Relaxed structures from a DFT study of NH2NH adsorbed on Ru(10-15) precovered with 8.9 NH per nm²

They can include metastable forms and reference structures, such as a clean host or a free molecule. Learned potentials proposed many of the starting structures, and made any amorphous part.

A slab (H15N14Ru80), relaxed in rev-vdW-DF2 with the first 40 atoms held:
109
Lattice="12.5651 0 0 -1.1695 10.7792 0 0 0 25" pbc="T T F"
Ru 6.883 0.747 6
Ru 6.591 3.442 6
Ru 6.299 6.136 6
Ru 6.006 8.831 6
Ru 0.308 0.034 6.134
Ru 0.016 2.728 6.134
Ru -0.276 5.423 6.134
Ru -0.569 8.118 6.134
Ru 4.544 1.856 6.803
Ru 4.252 4.551 6.803
Ru 3.96 7.246 6.803
Ru 3.667 9.941 6.803
Ru 10.535 1.143 6.937
Ru 10.242 3.838 6.937
Ru 9.95 6.533 6.937
Ru 9.657 9.227 6.937
Ru 2.498 0.271 7.607
Ru 2.205 2.966 7.607
Ru 1.913 5.661 7.607
Ru 1.621 8.355 7.607
Ru 8.196 2.252 7.741
Ru 7.903 4.947 7.741
Ru 7.611 7.642 7.741
Ru 7.318 10.337 7.741
Ru 0.159 1.381 8.411
Ru -0.134 4.075 8.411
Ru -0.426 6.77 8.411
Ru -0.718 9.465 8.411
Ru 6.149 0.667 8.544
Ru 5.857 3.362 8.544
Ru 5.564 6.057 8.544
Ru 5.272 8.752 8.544
Ru 10.385 2.49 9.214
Ru 10.092 5.185 9.214
Ru 9.8 7.88 9.214
Ru 9.508 10.574 9.214
Ru 3.81 1.777 9.348
Ru 3.518 4.471 9.348
Ru 3.225 7.166 9.348
Ru 2.933 9.861 9.348
Ru 8.366 0.902 10.018
Ru 8.045 3.602 9.996
Ru 7.787 6.298 9.997
Ru 7.462 8.989 10.001
Ru 1.768 0.166 10.118
Ru 1.457 2.898 10.092
Ru 1.195 5.565 10.132
Ru 0.883 8.292 10.134
Ru 5.973 2.02 10.79
Ru 5.687 4.696 10.776
Ru 5.382 7.406 10.792
Ru 5.097 10.081 10.788
Ru 11.948 1.285 10.907
Ru 11.705 3.997 10.928
Ru 11.4 6.69 10.909
Ru 11.118 9.392 10.931
Ru 3.651 3.108 11.627
Ru 3.361 5.846 11.627
Ru 3.036 8.464 11.564
Ru 3.965 0.424 11.67
Ru 9.644 2.385 11.829
Ru 8.775 10.521 11.832
Ru 9.393 5.139 11.873
Ru 9.117 7.78 11.863
Ru 1.568 1.557 12.316
Ru 1.066 6.918 12.35
Ru 1.368 4.231 12.42
Ru 0.85 9.66 12.437
Ru 7.477 0.786 12.491
Ru 7.258 3.522 12.479
Ru 6.885 6.197 12.492
Ru 6.662 8.895 12.482
Ru 12.186 0.032 13.184
Ru 11.876 2.591 13.188
N 9.041 3.7 13.236
N 8.443 9.105 13.232
N 2.598 2.933 13.317
Ru 5.073 4.68 13.342
Ru 11.656 5.421 13.265
Ru 11.396 8.009 13.258
N 10.468 1.122 13.421
Ru 5.427 1.947 13.371
N 9.826 6.53 13.379
Ru 4.777 7.293 13.384
Ru 4.421 10.077 13.368
N 2.378 10.472 13.545
N 0.236 4.042 14.123
N -0.312 9.606 14.102
H 9.853 1.054 14.239
H 9.453 3.727 14.181
H 9.261 6.474 14.234
N 0.185 6.838 14.196
H 8.867 9.169 14.171
H 3.232 0.356 14.272
H 2.991 3.005 14.269
N 6.665 0.718 14.371
N 6.076 6.086 14.37
N 5.049 3.297 14.741
H 2.42 8.221 14.672
N 4.415 8.646 14.867
H 0.739 4.088 15.016
N 3.293 7.785 14.999
H 0.149 9.653 15.019
H 0.499 6.834 15.176
H 7.015 0.718 15.335
H 6.443 6.111 15.33
H 5.649 3.394 15.572
H 4.987 8.666 15.718
H 3.229 7.286 15.889

A slab (H15N14Ru80), relaxed in rev-vdW-DF2 with the first 40 atoms held:
109
Lattice="12.5651 0 0 -1.1695 10.7792 0 0 0 25" pbc="T T F"
Ru 6.883 0.747 6
Ru 6.591 3.442 6
Ru 6.299 6.136 6
Ru 6.006 8.831 6
Ru 0.308 0.034 6.134
Ru 0.016 2.728 6.134
Ru -0.276 5.423 6.134
Ru -0.569 8.118 6.134
Ru 4.544 1.856 6.803
Ru 4.252 4.551 6.803
Ru 3.96 7.246 6.803
Ru 3.667 9.941 6.803
Ru 10.535 1.143 6.937
Ru 10.242 3.838 6.937
Ru 9.95 6.533 6.937
Ru 9.657 9.227 6.937
Ru 2.498 0.271 7.607
Ru 2.205 2.966 7.607
Ru 1.913 5.661 7.607
Ru 1.621 8.355 7.607
Ru 8.196 2.252 7.741
Ru 7.903 4.947 7.741
Ru 7.611 7.642 7.741
Ru 7.318 10.337 7.741
Ru 0.159 1.381 8.411
Ru -0.134 4.075 8.411
Ru -0.426 6.77 8.411
Ru -0.718 9.465 8.411
Ru 6.149 0.667 8.544
Ru 5.857 3.362 8.544
Ru 5.564 6.057 8.544
Ru 5.272 8.752 8.544
Ru 10.385 2.49 9.214
Ru 10.092 5.185 9.214
Ru 9.8 7.88 9.214
Ru 9.508 10.574 9.214
Ru 3.81 1.777 9.348
Ru 3.518 4.471 9.348
Ru 3.225 7.166 9.348
Ru 2.933 9.861 9.348
Ru 8.356 0.914 10.009
Ru 8.054 3.601 10.015
Ru 7.775 6.292 10.008
Ru 7.461 8.989 9.989
Ru 1.735 0.194 10.147
Ru 1.451 2.878 10.147
Ru 1.179 5.566 10.113
Ru 0.868 8.287 10.111
Ru 5.994 2.026 10.784
Ru 5.717 4.702 10.784
Ru 5.389 7.41 10.772
Ru 5.107 10.092 10.762
Ru 11.969 1.296 10.926
Ru 11.717 3.997 10.932
Ru 11.387 6.684 10.927
Ru 11.13 9.39 10.925
Ru 3.92 0.402 11.57
Ru 3.616 3.125 11.552
Ru 3.322 5.838 11.611
Ru 2.996 8.489 11.551
Ru 9.672 2.396 11.85
Ru 9.38 5.133 11.862
Ru 9.078 7.785 11.891
Ru 8.789 10.504 11.878
Ru 0.844 9.624 12.346
Ru 1.436 4.243 12.351
Ru 1.094 6.937 12.357
Ru 7.433 0.773 12.531
Ru 6.857 6.252 12.53
Ru 6.655 8.912 12.46
Ru 1.83 1.551 12.623
Ru 7.162 3.492 12.653
N 9.013 3.702 13.218
Ru 5.26 1.897 13.334
Ru 11.938 2.622 13.258
Ru 5.01 4.704 13.325
Ru 11.652 5.399 13.272
Ru 4.68 7.32 13.314
Ru 11.369 7.998 13.271
N 8.417 9.097 13.277
Ru 4.381 10.017 13.294
Ru 11.048 10.774 13.25
N 10.403 1.134 13.353
N 9.823 6.514 13.373
N 0.366 4.123 14.043
N -0.227 9.523 14.04
H 9.874 1.073 14.232
N 0.617 1.424 14.231
N 3.303 1.75 14.216
H 9.407 3.733 14.171
H 9.283 6.454 14.245
N 0.18 6.835 14.161
H 8.828 9.145 14.222
N 6.503 0.628 14.356
N 6.066 3.399 14.388
N 5.926 6.17 14.365
H 3.074 2.669 14.623
N 4.267 8.647 14.677
H 2.26 10.667 14.9
H 0.8 4.164 14.972
H 0.215 9.61 14.962
H 0.601 6.885 15.097
H 1.066 1.371 15.159
H 6.824 0.674 15.331
N 3.133 0.792 15.305
H 6.243 6.158 15.341
H 6.395 3.451 15.36
H 4.833 8.71 15.537
H 3.847 1.013 16.013

A slab (H15N14Ru80), relaxed in rev-vdW-DF2 with the first 40 atoms held:
109
Lattice="12.5651 0 0 -1.1695 10.7792 0 0 0 25" pbc="T T F"
Ru 6.883 0.747 6
Ru 6.591 3.442 6
Ru 6.299 6.136 6
Ru 6.006 8.831 6
Ru 0.308 0.034 6.134
Ru 0.016 2.728 6.134
Ru -0.276 5.423 6.134
Ru -0.569 8.118 6.134
Ru 4.544 1.856 6.803
Ru 4.252 4.551 6.803
Ru 3.96 7.246 6.803
Ru 3.667 9.941 6.803
Ru 10.535 1.143 6.937
Ru 10.242 3.838 6.937
Ru 9.95 6.533 6.937
Ru 9.657 9.227 6.937
Ru 2.498 0.271 7.607
Ru 2.205 2.966 7.607
Ru 1.913 5.661 7.607
Ru 1.621 8.355 7.607
Ru 8.196 2.252 7.741
Ru 7.903 4.947 7.741
Ru 7.611 7.642 7.741
Ru 7.318 10.337 7.741
Ru 0.159 1.381 8.411
Ru -0.134 4.075 8.411
Ru -0.426 6.77 8.411
Ru -0.718 9.465 8.411
Ru 6.149 0.667 8.544
Ru 5.857 3.362 8.544
Ru 5.564 6.057 8.544
Ru 5.272 8.752 8.544
Ru 10.385 2.49 9.214
Ru 10.092 5.185 9.214
Ru 9.8 7.88 9.214
Ru 9.508 10.574 9.214
Ru 3.81 1.777 9.348
Ru 3.518 4.471 9.348
Ru 3.225 7.166 9.348
Ru 2.933 9.861 9.348
Ru 8.36 0.905 10.001
Ru 8.048 3.6 9.995
Ru 7.778 6.294 10
Ru 7.464 8.99 10.008
Ru 1.77 0.174 10.118
Ru 1.467 2.903 10.103
Ru 1.187 5.571 10.11
Ru 0.88 8.288 10.126
Ru 5.974 2.015 10.781
Ru 5.688 4.698 10.766
Ru 5.391 7.407 10.794
Ru 5.101 10.084 10.784
Ru 11.973 1.298 10.922
Ru 11.709 3.999 10.925
Ru 11.39 6.686 10.921
Ru 11.114 9.384 10.942
Ru 3.59 3.099 11.578
Ru 3.348 5.825 11.625
Ru 3.041 8.455 11.552
Ru 3.944 0.457 11.676
Ru 9.672 2.398 11.876
Ru 9.385 5.122 11.879
Ru 9.104 7.778 11.866
Ru 8.797 10.518 11.868
Ru 1.618 1.576 12.335
Ru 1.426 4.244 12.326
Ru 1.067 6.929 12.345
Ru 0.867 9.633 12.414
Ru 7.462 0.795 12.501
Ru 7.249 3.516 12.472
Ru 6.863 6.182 12.507
Ru 6.656 8.898 12.491
N 8.434 9.092 13.25
Ru 12.214 0.028 13.267
Ru 11.945 2.619 13.268
N 9.017 3.706 13.266
Ru 5.006 4.653 13.325
Ru 11.654 5.405 13.269
Ru 11.363 7.992 13.259
N 10.399 1.133 13.375
Ru 5.38 1.965 13.363
N 9.821 6.516 13.377
Ru 4.758 7.295 13.38
Ru 4.408 10.079 13.359
N 2.371 10.458 13.541
N 0.373 4.133 14.035
N -0.292 9.517 14.07
H 9.848 1.074 14.239
N 0.744 1.455 14.18
H 9.427 3.754 14.211
H 9.268 6.456 14.24
N 0.172 6.838 14.184
H 8.853 9.135 14.191
H 3.224 0.332 14.277
N 6.62 0.735 14.368
N 6.02 6.05 14.367
N 4.995 3.292 14.727
H 2.414 8.24 14.689
H 0.861 4.173 14.936
N 4.415 8.65 14.863
N 3.287 7.798 15.006
H 0.164 9.589 14.988
H 1.102 1.533 15.14
H 0.466 6.845 15.17
H 6.963 0.735 15.336
H 6.378 6.058 15.33
H 5.596 3.402 15.557
H 4.99 8.675 15.712
H 3.229 7.295 15.895

A slab (H15N14Ru80), relaxed in rev-vdW-DF2 with the first 40 atoms held:
109
Lattice="12.5651 0 0 -1.1695 10.7792 0 0 0 25" pbc="T T F"
Ru 6.883 0.747 6
Ru 6.591 3.442 6
Ru 6.299 6.136 6
Ru 6.006 8.831 6
Ru 0.308 0.034 6.134
Ru 0.016 2.728 6.134
Ru -0.276 5.423 6.134
Ru -0.569 8.118 6.134
Ru 4.544 1.856 6.803
Ru 4.252 4.551 6.803
Ru 3.96 7.246 6.803
Ru 3.667 9.941 6.803
Ru 10.535 1.143 6.937
Ru 10.242 3.838 6.937
Ru 9.95 6.533 6.937
Ru 9.657 9.227 6.937
Ru 2.498 0.271 7.607
Ru 2.205 2.966 7.607
Ru 1.913 5.661 7.607
Ru 1.621 8.355 7.607
Ru 8.196 2.252 7.741
Ru 7.903 4.947 7.741
Ru 7.611 7.642 7.741
Ru 7.318 10.337 7.741
Ru 0.159 1.381 8.411
Ru -0.134 4.075 8.411
Ru -0.426 6.77 8.411
Ru -0.718 9.465 8.411
Ru 6.149 0.667 8.544
Ru 5.857 3.362 8.544
Ru 5.564 6.057 8.544
Ru 5.272 8.752 8.544
Ru 10.385 2.49 9.214
Ru 10.092 5.185 9.214
Ru 9.8 7.88 9.214
Ru 9.508 10.574 9.214
Ru 3.81 1.777 9.348
Ru 3.518 4.471 9.348
Ru 3.225 7.166 9.348
Ru 2.933 9.861 9.348
Ru 8.351 0.905 10
Ru 8.048 3.599 9.996
Ru 7.781 6.298 9.989
Ru 7.469 8.986 10.006
Ru 1.775 0.187 10.095
Ru 1.491 2.894 10.109
Ru 1.167 5.584 10.119
Ru 0.901 8.27 10.131
Ru 5.971 2.012 10.786
Ru 5.699 4.697 10.775
Ru 5.412 7.409 10.796
Ru 5.132 10.079 10.792
Ru 11.961 1.296 10.915
Ru 11.713 4.005 10.913
Ru 11.372 6.685 10.918
Ru 11.121 9.376 10.918
Ru 3.892 0.428 11.598
Ru 3.324 5.783 11.575
Ru 3.599 3.096 11.706
Ru 3.05 8.525 11.664
Ru 9.106 7.8 11.845
Ru 8.802 10.523 11.846
Ru 9.683 2.398 11.865
Ru 9.389 5.116 11.866
Ru 1.583 1.52 12.331
Ru 1.324 4.242 12.313
Ru 0.744 9.653 12.318
Ru 7.513 0.835 12.451
Ru 7.194 3.476 12.514
Ru 6.931 6.172 12.487
Ru 1.185 6.943 12.519
Ru 6.563 8.887 12.64
N 8.989 3.692 13.249
N 8.418 9.103 13.214
Ru 12.218 0.01 13.288
Ru 5.244 1.887 13.32
Ru 11.942 2.62 13.285
Ru 4.998 4.669 13.288
Ru 11.64 5.395 13.27
N 9.807 6.525 13.347
Ru 11.354 8.022 13.273
Ru 4.463 10.152 13.32
N 10.374 1.126 13.366
Ru 4.725 7.238 13.401
N 2.749 7.739 13.562
N 3.803 3.191 13.769
N 0.356 4.136 14.071
N -0.229 9.526 14.079
H 9.816 1.068 14.229
N 0.731 1.445 14.199
H 9.382 3.716 14.201
H 9.263 6.472 14.218
N 0.088 6.828 14.213
H 8.801 9.166 14.169
N 6.037 6.027 14.32
H 2.466 8.411 14.293
H 3.034 3.043 14.432
N 5.514 8.855 14.408
H 3.629 0.42 14.818
N 4.652 0.511 14.789
H 0.774 4.209 15.006
H 0.162 9.564 15.027
H 1.04 1.469 15.18
H 0.487 6.877 15.16
H 6.421 6.1 15.268
H 5.892 8.868 15.363
H 6.016 1.155 16.09
N 5.101 0.696 16.152
H 4.112 10.544 16.553

A slab (H15N14Ru80), relaxed in rev-vdW-DF2 with the first 40 atoms held:
109
Lattice="12.5651 0 0 -1.1695 10.7792 0 0 0 25" pbc="T T F"
Ru 6.883 0.747 6
Ru 6.591 3.442 6
Ru 6.299 6.136 6
Ru 6.006 8.831 6
Ru 0.308 0.034 6.134
Ru 0.016 2.728 6.134
Ru -0.276 5.423 6.134
Ru -0.569 8.118 6.134
Ru 4.544 1.856 6.803
Ru 4.252 4.551 6.803
Ru 3.96 7.246 6.803
Ru 3.667 9.941 6.803
Ru 10.535 1.143 6.937
Ru 10.242 3.838 6.937
Ru 9.95 6.533 6.937
Ru 9.657 9.227 6.937
Ru 2.498 0.271 7.607
Ru 2.205 2.966 7.607
Ru 1.913 5.661 7.607
Ru 1.621 8.355 7.607
Ru 8.196 2.252 7.741
Ru 7.903 4.947 7.741
Ru 7.611 7.642 7.741
Ru 7.318 10.337 7.741
Ru 0.159 1.381 8.411
Ru -0.134 4.075 8.411
Ru -0.426 6.77 8.411
Ru -0.718 9.465 8.411
Ru 6.149 0.667 8.544
Ru 5.857 3.362 8.544
Ru 5.564 6.057 8.544
Ru 5.272 8.752 8.544
Ru 10.385 2.49 9.214
Ru 10.092 5.185 9.214
Ru 9.8 7.88 9.214
Ru 9.508 10.574 9.214
Ru 3.81 1.777 9.348
Ru 3.518 4.471 9.348
Ru 3.225 7.166 9.348
Ru 2.933 9.861 9.348
Ru 8.361 0.906 9.996
Ru 8.05 3.606 9.993
Ru 7.778 6.297 10.001
Ru 7.469 8.989 9.996
Ru 1.75 0.182 10.11
Ru 1.461 2.89 10.143
Ru 1.188 5.573 10.119
Ru 0.885 8.29 10.127
Ru 5.974 2.025 10.781
Ru 5.683 4.699 10.773
Ru 5.381 7.411 10.79
Ru 5.094 10.087 10.779
Ru 11.974 1.303 10.925
Ru 11.715 4.002 10.918
Ru 11.389 6.685 10.911
Ru 11.119 9.389 10.934
Ru 3.99 0.439 11.639
Ru 3.609 3.126 11.575
Ru 3.345 5.828 11.633
Ru 3.031 8.478 11.586
Ru 9.674 2.412 11.858
Ru 9.386 5.129 11.873
Ru 9.09 7.787 11.871
Ru 8.79 10.512 11.864
Ru 1.428 4.24 12.345
Ru 1.048 6.946 12.346
Ru 0.793 9.619 12.417
Ru 7.469 0.812 12.483
Ru 1.662 1.571 12.488
Ru 7.255 3.525 12.47
Ru 6.858 6.192 12.502
Ru 6.66 8.903 12.475
Ru 12.173 0.012 13.283
N 2.963 0.314 13.333
Ru 11.919 2.636 13.256
N 9.024 3.713 13.259
Ru 5.023 4.651 13.336
Ru 11.651 5.406 13.263
Ru 11.347 7.984 13.263
N 8.428 9.097 13.257
Ru 4.495 10.041 13.319
N 10.378 1.143 13.366
Ru 5.394 1.952 13.355
N 9.809 6.518 13.379
Ru 4.748 7.303 13.378
N 0.361 4.132 14.038
N -0.334 9.507 14.104
H 9.828 1.092 14.231
N 0.62 1.462 14.239
H 9.444 3.756 14.2
H 9.251 6.446 14.237
N 0.155 6.836 14.197
H 8.845 9.139 14.2
H 3.264 0.373 14.316
N 6.634 0.698 14.36
N 6.023 6.069 14.372
H 2.32 7.921 14.523
N 5.032 3.278 14.727
N 3.237 7.644 14.907
N 4.209 8.679 14.882
H 0.826 4.15 14.952
H 0.108 9.587 15.027
H 1.025 1.516 15.183
H 0.405 6.846 15.194
H 6.986 0.723 15.324
H 6.395 6.074 15.331
H 5.641 3.376 15.554
H 4.767 8.664 15.74
H 3.206 7.085 15.764

A slab (H15N14Ru80), relaxed in rev-vdW-DF2 with the first 40 atoms held:
109
Lattice="12.5651 0 0 -1.1695 10.7792 0 0 0 25" pbc="T T F"
Ru 6.883 0.747 6
Ru 6.591 3.442 6
Ru 6.299 6.136 6
Ru 6.006 8.831 6
Ru 0.308 0.034 6.134
Ru 0.016 2.728 6.134
Ru -0.276 5.423 6.134
Ru -0.569 8.118 6.134
Ru 4.544 1.856 6.803
Ru 4.252 4.551 6.803
Ru 3.96 7.246 6.803
Ru 3.667 9.941 6.803
Ru 10.535 1.143 6.937
Ru 10.242 3.838 6.937
Ru 9.95 6.533 6.937
Ru 9.657 9.227 6.937
Ru 2.498 0.271 7.607
Ru 2.205 2.966 7.607
Ru 1.913 5.661 7.607
Ru 1.621 8.355 7.607
Ru 8.196 2.252 7.741
Ru 7.903 4.947 7.741
Ru 7.611 7.642 7.741
Ru 7.318 10.337 7.741
Ru 0.159 1.381 8.411
Ru -0.134 4.075 8.411
Ru -0.426 6.77 8.411
Ru -0.718 9.465 8.411
Ru 6.149 0.667 8.544
Ru 5.857 3.362 8.544
Ru 5.564 6.057 8.544
Ru 5.272 8.752 8.544
Ru 10.385 2.49 9.214
Ru 10.092 5.185 9.214
Ru 9.8 7.88 9.214
Ru 9.508 10.574 9.214
Ru 3.81 1.777 9.348
Ru 3.518 4.471 9.348
Ru 3.225 7.166 9.348
Ru 2.933 9.861 9.348
Ru 8.338 0.903 9.992
Ru 8.086 3.604 10.009
Ru 7.755 6.295 9.992
Ru 1.802 0.195 10.118
Ru 1.49 2.89 10.099
Ru 1.218 5.583 10.112
Ru 0.928 8.284 10.119
Ru 7.473 8.991 10.06
Ru 6.008 2.014 10.784
Ru 5.717 4.711 10.784
Ru 5.404 7.399 10.793
Ru 5.11 10.103 10.792
Ru 11.981 1.3 10.893
Ru 11.677 3.991 10.911
Ru 11.392 6.689 10.89
Ru 11.108 9.385 10.889
Ru 3.578 3.114 11.618
Ru 3.871 0.426 11.741
Ru 9.668 2.434 11.744
Ru 9.383 5.085 11.744
Ru 3.301 5.807 11.732
Ru 2.982 8.505 11.724
Ru 9.126 7.796 11.81
Ru 8.83 10.512 11.81
Ru 1.554 1.55 12.338
Ru 1.285 4.214 12.312
Ru 0.936 6.914 12.335
Ru 0.635 9.612 12.334
Ru 7.579 0.833 12.484
Ru 7.326 3.521 12.457
Ru 6.996 6.204 12.484
Ru 6.735 8.91 12.608
N 10.291 1.222 13.31
Ru 5.235 2.052 13.259
Ru 11.857 2.64 13.278
Ru 4.972 4.51 13.258
Ru 11.566 5.349 13.281
N 9.733 6.402 13.313
N 9.466 9.209 13.341
Ru 10.97 10.758 13.348
Ru 4.702 7.309 13.393
Ru 11.263 8.008 13.354
Ru 4.404 10.039 13.393
N 3.185 8.525 13.75
N 4.092 0.532 13.793
N 3.526 5.749 13.788
N 6.596 7.431 14.021
N 6.28 10.325 14.019
N 0.326 4.118 14.071
H 9.729 1.101 14.162
N 0.659 1.44 14.156
H 9.159 6.396 14.164
N 0.066 6.816 14.178
H 8.896 9.15 14.192
N -0.245 9.514 14.155
H 3.292 0.381 14.419
H 2.71 5.733 14.411
H 2.375 8.437 14.377
N 7.363 3.524 14.649
N 5.925 3.369 14.783
H 0.693 4.139 15.03
H 6.904 7.512 14.998
H 6.597 10.312 14.997
H 1.003 1.476 15.123
H 7.872 2.729 15.059
H 7.689 4.41 15.059
H 0.069 9.553 15.133
H 0.359 6.867 15.162
H 5.646 3.34 15.773
